Crystal & Case & Theory & Remark & Result \\
\hline
Si$_3$H$_8$(ads) → SiH$_3$SiH$_2$(ads) + SiH$_3$(ads) on Si-terminated MoSi$_2$(112) (tetragonal phase) precovered with 14.5×10¹⁴ F atoms/cm² & in-plane cell area 1.24 nm² & r2SCAN+rVV10//rev-vdW-DF2 & the same calculation in rev-vdW-DF2 missed its lab check on clean surfaces' barriers; the surface itself rearranges; the layer rearranges into a higher form than its reference, and a lower one may exist; an adsorbed state may be short-lived; the layer has a lower arrangement that the search missed; counts from the reactant's rearranged layer; may include a further rebuilding of the surface; no saddle, and the path may rise further & height of the proposed path's energy maximum above the individually adsorbed products 2.25 eV \\
Ti substituting for Al at the Σ7 (321)[-111] symmetric tilt grain boundary in CsCl-type RuAl & 1.0 solute atoms per nm² & RPBE & not checked against measurements; the solute's site lies off the boundary plane & ΔE$_{seg}$, most stable site, referenced to the like site in bulk RuAl (negative for binding) 0.04 eV \\
clean AlN(11-20) & reaction GeH4(g) → GeH3* + H* (dissociative adsorption; GeH3 goes to the N atom and H to the Al atom) at two bonded surface atoms (bare Al and bare N), 1.07 nm² cell & rev-vdW-DF2//r2SCAN+rVV10 & not checked against measurements & adsorption energy prior to reaction (negative values indicate binding) -0.55 eV; final-state energy referenced to the separated reactants -1.07 eV; reaction energy from the separated reactants to the product, at the best site found -1.51 eV \\
a-In-Ga-O (cation ratio In:Ga = 1:2) & O atom (bonded to 2 In and 2 Ga; 3.56 Å from the defect) at an O vacancy (charge +2; the missing O was bonded to 1 In and 2 Ga; nearest metals Ga at 2.1 Å, In at 2.1 Å, Ga at 2.2 Å, Ga at 2.6 Å and Ga at 3.4 Å) & DFT (r2SCAN) & not checked against measurements; a learned potential made the glass; without the cell's charged background, about 0.2 eV higher per unit of positive charge; with the core hole its sign may differ & initial-state O 1s core-level binding energy shift relative to the O average in the defect-free film 0.43 eV; initial-state ΔBE(O 1s) vs. the same atom without the defect 0.21 eV \\
OH-terminated α-cristobalite SiO$_2$(101) with 4.9 single Si-OH groups per nm² & band of the bend of OH bonded to Si (mixed with the Si-O stretch of OH bonded to Si; motion of the slab's own bonds; one mode per cell) at the reacting site before the step O-H* + Si(nPr)Cl3 → O-Si(nPr)Cl2* + HCl, in-plane cell area of 1.6 nm² & r2SCAN+rVV10 & not checked against measurements & out-of-plane IR intensity per cell 2.2 km/mol \\
gas-phase dissociative ionization e⁻ + CoEt(CO)4 → CoEt(CO)3⁺ + CO + 2 e⁻ & - & PBE0-D3(BJ)//ωB97X-D3(BJ) & not checked against measurements; the double hybrid and the other functionals disagree & E$_{th}$ (thermochemical, 0 K) 8.07 eV \\
interstitially incorporated Zn in amorphous Ru$_{70}$Ta$_{30}$ & relaxation started from the biggest holes in the network, averaged over sites & RPBE on r2SCAN geometries & the same calculation in r2SCAN missed its lab check; a learned potential made the glass; some hops end in hardly any well; other atoms move most in some hops; single hops understate the barrier to diffusion & smallest single-jump activation barrier 1.31 eV \\
centrosymmetric orthorhombic (Pbcn) Hf$_{0.25}$Zr$_{0.75}$O$_2$ with Ti dopants on 3.12% of the metal sites & relaxed lattice parameters and positions (zero stress), one Zr$_{24}$Hf$_7$TiO$_{64}$ SQS, no configurational averaging & r2SCAN+rVV10 & - & mean Bader net atomic charge on titanium 2.38 e; mean Bader net atomic charge on zirconium 2.70 e; mean Bader net atomic charge on hafnium 2.74 e; mean Bader net atomic charge on oxygen -1.35 e \\
the reaction SiCl4* → SiCl3* + Cl* on Si-terminated PtSi(011) (axes b < a < c) precovered with 3.8 PF3 per nm² & 1.58 nm² cell & harmonic transition-state theory on r2SCAN+rVV10//rev-vdW-DF2 & the same calculation in rev-vdW-DF2 missed its lab check on clean surfaces' barriers; the layer has a lower arrangement that the search missed; the barrier may be too high, as the path starts above the reactants' lowest state; the surface itself rearranges; the layer rearranges into a higher form than its reference, and a lower one may exist; may be too fast, as any rise to the separated fragments isn't counted & log10 of the forward rate constant in s⁻¹ at 200 °C -0.8; log10 of the forward rate constant in s⁻¹ at 300 °C 1.5; log10 of the forward rate constant in s⁻¹ at 400 °C 3.1; log10 γ (reaction probability per gas-phase collision with the surface, no blocking by the layer, 300 °C) -10.9 \\
orthorhombic (Pca2_1) ZrO$_2$(001) ferroelectric capacitor with Mo(110) electrodes at zero bias & 8 cation planes thick, bcc Mo strained to fit the film, abrupt single-domain model, polarization counted from cubic fluorite, with 1 O added for each outermost cation at its top interface, polarized away from the top interface & PBEsol on r2SCAN+rVV10 geometries & not checked against measurements; an energy is sensitive to the k-mesh; includes any change in the interface's reconstruction & O insertion energy at the stoichiometric interface (μ$_O$ from O$_2$ at 0 K, no correction applied) -3.75 eV per O added \\
substitutional Cl on the O site in amorphous In-Ga-O (In:Ga = 2:1) & O site originally coordinated by two Ga at 1.87 and 1.89 Å and two In at 2.41 and 2.47 Å & HISS & a learned potential made the glass; not checked against measurements; one site in one model; one of its charges may have a lower form; includes a lasting rearrangement of the glass & transition level ε(+1/−1) measured down from the CBM -0.65 eV \\
H$_3$PO$_4$-induced rupture of the Si-O linkage in the Si(C$_6$H$_5$)(OH)$_2$-OSiH$_3$ cluster (a model of a low-k film or a silane monolayer) in aqueous solution & 3 additional explicit water molecules, 1 M etchant, associative mechanism & ωB97M-V/C-PCM//B3LYP-D4 & this method missed its lab check & Gibbs free energy of the reactant complex relative to the separated reactants at 25 °C 15.9 kJ mol⁻¹; Gibbs free energy of the first intermediate (adduct) relative to the separated reactants at 25 °C 46.7 kJ mol⁻¹; free energy of the hydrogen-transfer transition state TS2 with respect to the isolated reactants at 25 °C 71.5 kJ mol⁻¹; free energy of intermediate 2 (an adduct) with respect to the isolated reactants at 25 °C 58.9 kJ mol⁻¹; ΔG‡ for Si-O bond cleavage via TS3 measured from the separated reactants at 25 °C 67.4 kJ mol⁻¹; relative Gibbs energy of the post-reaction complex (25 °C, separated reactants as zero) 17.3 kJ mol⁻¹ \\
strontium and tungsten co-doped Hf$_{0.5}$Zr$_{0.5}$O$_2$, antipolar orthorhombic phase (Pbca), at 3.12% and 3.12% of cation sites, respectively & relaxed lattice parameters and positions (zero stress), one Hf$_{15}$Zr$_{15}$SrWO$_{64}$ SQS, no configurational averaging & DFT (PBEsol) & not checked against measurements & E − E_Pca2_1 -15.2 meV per formula unit \\
TiN(100) (clean surface) & surface N atom (bonded to 5 Ti, and to Ni of the adsorbate; 0.1 Å below the adsorbate-free surface's top heavy atom) beside reacted NiCp2 (split into C5H5Ni (on N) and C5H5 (on Ti)), at a coverage of 0.86/nm² & r2SCAN+rVV10 & other products may be lower & distance from N to its nearest bonded Ti neighbour 2.02 angstrom; max. N-Ti bond distance 2.17 angstrom; N–Ni(ads) bond length 1.81 angstrom \\
the reaction H2O2* → 2 OH* on Mo(110) precovered with 8.9 Cl per nm² & 1.12 nm² cell & optB88-vdW//rev-vdW-DF2 & the same calculation in rev-vdW-DF2 missed its lab check on clean surfaces' barriers; an adsorbed state may be short-lived; only a state on top of the layer, and a chemisorbed one may have been missed; the barrier may be too high, as the path starts above the reactants' lowest state; the layer rearranges into a higher form than its reference, and a lower one may exist; the saddle is mainly another motion than the bond's breaking & transition-state energy relative to the adsorbed reactant 0.97 eV \\
7 atomic layers of N-terminated rocksalt TiN(111) sandwiched between C40 NbSi$_2$(0001) electrodes & stack listed bottom to top, 3:7:3 surface unit cells, maximum strain 3.3%, twist between close-packed rows of successive crystals 17° then 17° & DFT (r2SCAN) & this method missed its lab check; an idealized interface & W$_{ad}$ at the lower NbSi$_2$/TiN interface 2.65 J m-2 \\
bare Ir(111) & C atom (in CH3; bonded to 3 H, and to Ir of the surface) of the adsorbed product of the step AlMe2(OiPr) → AlMe(OiPr)* + Me*, coverage 0.98 per nm² & RPBE ΔSCF on r2SCAN+rVV10 geometries & not checked against measurements; the product may have lower forms & C 1s CLS (reference: C bonded to 3 H and Al in gas-phase Al(CH3)2(OiPr), work function φ of the adsorbate-free surface added) -1.41 eV \\
N on Si's site near the interface of pseudomorphic Si0.75Ge0.25 on Si(001) & 0.3 Å into the Si0.75Ge0.25 from interface 1, at a site bonded to 1 Ge + 3 Si & hybrid DFT (HSE06) & one site in one model; shallow levels aren't counted & equilibrium charge state with E$_F$ = E$_{VBM}$ of Si$_{0.75}$Ge$_{0.25}$ 1 e; equilibrium charge state with E$_F$ at the conduction band edge of Si$_{0.75}$Ge$_{0.25}$ -1 e \\
clean alpha-Al$_2$O$_3$ (1$\bar{1}$02) & ordered monolayer of the thiol C10H5F17S (R-SH → RS* + H*, R = 1H,1H,2H,2H-perfluorodecyl, H* on a surface anion) & BEEF-vdW on rev-vdW-DF2 geometries & not checked against measurements; a small difference, which magnifies errors & incremental reaction energy per added molecule (2.05 → 2.74 nm⁻², negative if exothermic) -2.0 eV; incremental reaction energy per added molecule (2.74 → 3.08 nm⁻², negative if exothermic) -0.3 eV \\
MFM capacitor at 0 V (ferroelectric: Pca21 Hf$_{0.5}$Zr$_{0.5}$O$_2$ (001), both electrodes: Si-terminated CoSi$_2$ (001)) & 8 cation planes thick, ordered alloy, fluorite-type CoSi2 strained to fit the film, abrupt single-domain model, polarization counted from cubic fluorite, with 1/2 O removed for each outermost cation at its top interface & RPBE on r2SCAN+rVV10 geometries & not checked against measurements; the electrode is strained by up to 5.1%; such voltages were far off in lab checks, mostly with the wrong sign & built-in potential difference at zero D field (electron SBH, top minus bottom) -0.01 V \\
bare (110)-oriented tungsten surface & ordered monolayer of the carboxylic acid C12H22O2 (R-COOH → RCOO* + ½ H2, R = undec-10-enyl), 4.04 molecules/nm², 2 per cell & BEEF-vdW on rev-vdW-DF2 geometries & not checked against measurements & work function of the surface without the monolayer 5.07 eV \\
c-In$_2$O$_3$ & defect pair of a molybdenum-for-indium substitution and a vacant indium site, charge +1, spin 1/2, on the In site with 6 O at a mean 2.18 Å and the In site with 6 O at a mean 2.19 Å, about C1 symmetry, nucleus: In with 6 O at 2.13 to 2.22 Å, 4.16 Å from the atom with the most spin & r2SCAN on HSE06 geometries & this charge is never the stable one & indium-115 quadrupole coupling constant eQV_zz/h 156 MHz; site spin magnetisation (Voronoi-cell integration) 0.000 electrons \\
chd* → cyclo[CH$_2$CHCHCHCHCH]* + H* on the (0001) facet of Ru precovered with 2.9 PF$_3$ per square nanometre & 1.02 nm² cell, chd: 1,3-cyclohexadiene & harmonic transition-state theory on RPBE//rev-vdW-DF2 & may be too fast, as any rise to the separated fragments isn't counted & log10 of the forward rate constant in s⁻¹ at 200 °C 12.3; log10 of the forward rate constant in s⁻¹ at 300 °C 12.5; log10 of the forward rate constant in s⁻¹ at 400 °C 12.6 \\
HfF$_4$ ($\bar{1}$11) surface & reaction HfCl2* + 2 F* → Hf vacancy + HfF2Cl2(g) at a top Hf atom (originally bonded to 6 F), surface area of 1.78 nm² per cell & RPBE//r2SCAN+rVV10 & not checked against measurements & ΔE$_{des}$ of the etch product 0.96 eV \\
bare (0001)-oriented cobalt surface & ordered monolayer of the phosphonic acid C18H39O3P (R-PO(OH)2 → RPO3H* + ½ H2, R = octadecyl) & r2SCAN+rVV10 on rev-vdW-DF2 geometries & not checked against measurements; a small difference, which magnifies errors & incremental reaction energy per added molecule (3.17 → 3.81 nm⁻², negative if exothermic) -3.6 eV; incremental reaction energy per added molecule (3.81 → 4.76 nm⁻², negative if exothermic) -3.1 eV \\
Cl–Si(100)(2×1) with one Si–Cl bond per dimer atom & surface Si atom (bonded to Cl and 2 Si, and to O of the adsorbate; 1.9 Å below the adsorbate-free surface's top heavy atom) beside reacted HCHO (inserted into a surface Si-Si bond), at a coverage of 0.85/nm² & r2SCAN+rVV10 & other products may be lower & Si-Cl bond distance 2.05 angstrom; shortest Si–Si bond length 2.33 angstrom; largest bond length d(Si–Si) 2.36 angstrom; Si–O(ads) bond length 1.64 angstrom \\
a-InGaZnO (In:Ga:Zn = 3:2:1) & In atom (bonded to 6 O at 2.02 to 2.50 Å), sample 5, generated by quenching, no defect introduced & r2SCAN with semicore states & such values missed their lab check, which had only other elements; a learned potential made the glass & C_Q (e²qQ/h) of ¹¹⁵In -301 MHz \\
Al(111) surface, no adsorbates or surface termination groups & reaction CoCp2 → Co(C5H5)* + C5H5* (dissociative adsorption), A = 1.10 nm² per surface cell & r2SCAN+rVV10 & the saddle covers only a later part of the step & ΔZPE‡ (transition state minus adsorbed state) -0.09 eV; zero-point vibrational contribution to the energy of the activated complex, relative to the separated reactants -0.08 eV \\
first intermediate in the aqueous cleavage of the Si-N bond of Si(NHSiH3)2(NH2)-NHSiH3 (a cluster model of silicon nitride) by HF with HCl & 3 further explicit waters, etchant at 1 mol/L, its parts already together, associative path; at this point: adduct & B3LYP-D4/C-PCM & - & internuclear distance of the scissile Si–N bond to the leaving group 1.731 angstrom; new-bond length d(Si–F) 1.745 angstrom; ∠(new ligand–central atom–leaving group) 90 deg \\
oxygen interstitial (O_i) in low-density amorphous InGaZnO$_4$, density 4.75 g/cc & site that relaxes to a peroxide ion in charge state 0, with one O bonded to Zn at 1.96 Å and Ga at 2.13 Å and the second O to Zn at 2.02 Å and In at 2.16 Å & DD-PBE0 & a learned potential made the glass; not checked against measurements, and a related check on crystals missed; a single hole may be bound too weakly; one site in one model; a lower form of another sort isn't counted & transition level ε(−1/−2) measured down from the CBM 2.17 eV; transition level ε(−1/−2) measured from the VBM 2.08 eV \\
the reaction TiBr4* → TiBr3* + Br* on Al-terminated γ-TiAl(110) precovered with 3.7 CH3CH(CH2)CH3 per nm² & 1.37 nm² cell & harmonic transition-state theory on r2SCAN+rVV10//rev-vdW-DF2 & the same calculation in rev-vdW-DF2 missed its lab check on clean surfaces' barriers; the surface itself rearranges; the layer rearranges into a higher form than its reference, and a lower one may exist; may include a further rebuilding of the surface; getting through the layer probably has a higher barrier; no saddle, as the path falls straight to the products; the slab's lower magnetic state isn't used; may be too fast, as any rise to the separated fragments isn't counted & log10 γ (reaction probability per gas-phase collision with the surface, no blocking by the layer, 300 °C) -1.9 \\
aqueous conversion of [CeF3(OH)(H2O)2]⁻ (roughly octahedral, doublet) to [CeF3(OH)(H2O)]⁻ (trigonal bipyramidal, doublet) & atom balance closed with H2O(liq) & LC-ωPBE-D3(BJ)/SMD//B3LYP-D4 with no outer waters & not checked against measurements & standard Gibbs free energy change at 25 °C -7.5 kJ mol⁻¹ \\